Computed values

Compound  Symmetry  Case  Theory  Remark  Result
the product complex of the gas-phase ligand exchange Nb(N(CH3)2)5 + AlH3 → NbH(N(CH3)2)4 + AlH2(N(CH3)2)  -  singlet  ωB97X-D3(BJ)  -  entropy at 298 K and 1 bar relative to the separated reactants -176.2 J/(mol K); N-Al distance (additional bond between the two reactants) 1.94 Å; N-Al Mayer bond order (additional bond between the two reactants) 0.62; total Hirshfeld charge on the first reactant's atoms 0.19 e
Pd3P  Pnma  r2SCAN structure, axes c < a < b  r2SCAN + spin-orbit coupling + Boltzmann transport with a constant mean free path  the same calculation in r2SCAN missed its lab check  apparent carrier density from the size of the mean Hall coefficient at 295 K 34.7 ×10²² cm⁻³; Hall mobility at 295 K per nm of mean free path 0.0992 cm²/(V s)
a-InGaZnO4 (cooling rate 3 K/ps)  -  O vacancy (charge +1; the missing O was bonded to 2 In, 1 Ga and 1 Zn; nearest metals Ga at 1.5 Å, Zn at 2.0 Å, In at 2.1 Å, In at 2.6 Å and Zn at 3.3 Å)  HSE06 on r2SCAN geometries  not checked against measurements; a learned potential made the glass; this form is never the stable one in HSE06  standard deviation of the whole ESR pattern from In, Ga and H hyperfine splittings 46.9 mT; standard deviation of the whole ESR pattern from In, Ga and H hyperfine splittings (without the nucleus that adds most) 13.9 mT; participation ratio of the spin (as a share of a cell of about 170 atoms) 0.049
an isolated pair of neutral Ga and Ta atoms  -  lowest electronic state found  scalar-relativistic r2SCAN  -  energy of the next electron configuration found above the lowest (0.35 Å apart) 0.06 eV; energy of the next electron configuration found above the lowest (0.6 Å apart) 0.15 eV; energy of the next electron configuration found above the lowest (0.7 Å apart) 0.38 eV; energy of the next electron configuration found above the lowest (0.8 Å apart) 0.02 eV; energy of the next electron configuration found above the lowest (0.9 Å apart) 0.51 eV; energy of the next electron configuration found above the lowest (1 Å apart) 0.69 eV
surface Ni vacancy on Ni/Si-terminated NiSi(010) (MnP structure)  -  ideal bulk-truncated surface  r2SCAN + transition-state theory with r2SCAN vibrations  this method missed its lab check on pure metals' adatoms; its lowest form is Si vacancy plus Ni vacancy plus Si on Ni's site plus Ni adatom; a lower path may exist; a lower form of the defect may exist; this ideal face wouldn't be stable in equilibrium  log10 of the defect's own diffusion coefficient in cm²/s at 300 °C (along [100]) -7.3; log10 of the surface mass-transport diffusivity δD in cm³/s at 100 °C (along [100], stoichiometric crystal) -20.2; log10 of the surface mass-transport diffusivity δD in cm³/s at 300 °C (along [100], stoichiometric crystal) -16.1; log10 of the surface mass-transport diffusivity δD in cm³/s at 400 °C (along [100], stoichiometric crystal) -15.0
O dangling bond (backed by one Si) with Cl in place of the O near the interface of SiO2 on the polar faces of 4H-SiC  -  3.3 Å inside the amorphous SiO2 layer from interface 1, which it forms with the Si face ((0001)) of 4H-SiC  hybrid DFT (HSE06)  one site in one model; not checked against measurements  passivation reaction energy (negative if exothermic) exchanging atoms with Cl2 molecules and O2 molecules (Fermi level at mid-gap of 4H-SiC) -0.41 eV
amorphous oxide of In and Zn in the atomic ratio 1:1  -  Zn atom (bonded to 4 O; 2.91 Å from the defect) at an O vacancy holding one H (charge +1; as H on metal; the missing O was bonded to 1 In and 3 Zn; nearest metals Zn at 1.9 Å, In at 1.9 Å, Zn at 2.1 Å, Zn at 2.6 Å and Zn at 3.3 Å)  LAK on r2SCAN geometries  such values missed their lab check; a learned potential made the glass  quadrupole coupling C_Q of ⁶⁷Zn 27.8 MHz
clean (0001) facet of Co  -  reaction [C5H7O2]* + Ru(tmm)(CO)3 → [C5H7O2]Ru(tmm)(CO)2* + CO (Ru(tmm)(CO)3 = tricarbonyl(trimethylenemethane)ruthenium) at a full inhibitor layer of acetylacetone (enol) (bound by Hacac → C5H7O2* + ½ H2; 2.7 per nm²), less one molecule per cell,, 1.47 nm² periodic slab, gas held at 10 Pa  transition-state theory on r2SCAN+rVV10  not checked against measurements; other bonds change too; with estimated vibrations  log10 of the net rate per site in s⁻¹, ignoring competing reactions (150 °C) -8.1; log10 of the net rate per site in s⁻¹, ignoring competing reactions (250 °C) -3.8; log10 of the net rate per site in s⁻¹, ignoring competing reactions (350 °C) -0.8